formula & space group & case & theory & remark & result \\
\hline
tetragonal CsKMgS$_2$ & P$\bar{4}$m2 & - & DFT-PBEsol & doubtful & hole conductivity effective mass (directional harmonic mean) 2.513 m_e \\
B4 MgO & - & +1.8% shear deformation between [1$\bar{1}$00] and [0001] & PBEsol+D3 & - & hole conductivity effective mass (directional harmonic mean) 0.826 m_e \\
Ga5AlP6 & Pm & +1.5% biaxial strain in the (001) plane & DFT-PBEsol & - & hole conductivity effective mass (directional harmonic mean) 0.225 m_e; E$_{strained}$ − E$_{unstrained}$ 5.118 meV atom⁻¹; average in-plane stress (tensile positive) 2.776 GPa \\
orthorhombic Mo$_2$S$_3$Te & Imm2 & +1.5% biaxial strain parallel to (010) & PBE+D3(BJ) & - & hole conductivity effective mass (directional harmonic mean) 1.022 m_e; E$_{strained}$ − E$_{unstrained}$ 5.755 meV atom⁻¹; average in-plane stress (tensile positive) 3.316 GPa \\
cubic K$_3$ScCl$_6$ & Fm$\bar{3}$m & - & BLYP & doubtful & hole conductivity effective mass (directional harmonic mean) 2.323 m_e \\
orthorhombic HfZr$_3$O$_8$ & Amm2 & - & DFT-PBE & doubtful & hole conductivity effective mass (directional harmonic mean) 1.536 m_e \\
monoclinic ZrPtS$_4$ & P2/m & +1.5% biaxial strain parallel to (100) & rev-vdW-DF2 & - & hole conductivity effective mass (directional harmonic mean) 0.586 m_e; E$_{strained}$ − E$_{unstrained}$ 3.685 meV atom⁻¹; average in-plane stress (tensile positive) 1.983 GPa \\
rhombohedral ScYAl$_2$O$_6$ & R3 & - & DFT-PBEsol & doubtful & hole conductivity effective mass (directional harmonic mean) 2.391 m_e \\
hexagonal Sr$_3$ReH$_7$ & P6$_3$/mmc & uniaxial strain ∥ [0001]: -1.5% & DFT-PBEsol & doubtful & hole conductivity effective mass (directional harmonic mean) 2.168 m_e \\
orthorhombic CaZnAsI & Pmm2 & - & DFT-PBEsol & doubtful & hole conductivity effective mass (directional harmonic mean) 1.677 m_e \\
tetragonal GeSnO$_2$ & P4mm & with the lattice vectors of CdSnO$_2$ & LDA+U & - & hole conductivity effective mass (directional harmonic mean) 1.126 m_e \\
cubic CsPbI$_3$ & Pm$\bar{3}$m & under 2 GPa & DFT-PBE & - & hole conductivity effective mass (directional harmonic mean) 0.102 m_e; VRH shear modulus G 8.71 GPa; Hill Young's modulus E$_H$ 23.26 GPa; second-order elastic constant C$_{11}$ 54.95 GPa; second-order elastic constant C$_{12}$ 7.82 GPa \\
tetragonal SrPbF$_4$ & P4/nmm & with the lattice vectors of BaPbF$_4$ & rev-vdW-DF2 & doubtful & hole conductivity effective mass (directional harmonic mean) 5.364 m_e \\
orthorhombic RbOH & Cmcm & +3% shear deformation between [010] and [001] & DFT-PBE & doubtful & hole conductivity effective mass (directional harmonic mean) 2.081 m_e \\
orthorhombic CrO$_3$ & Ama2 & uniaxial strain ∥ [100]: +3% & DFT-r2SCAN & doubtful & hole conductivity effective mass (directional harmonic mean) 2.121 m_e \\
tetragonal Li$_2$PbWO$_6$ & P4/m & with the lattice vectors of Li$_2$GeWO$_6$ & WC & doubtful & hole conductivity effective mass (directional harmonic mean) 1.238 m_e \\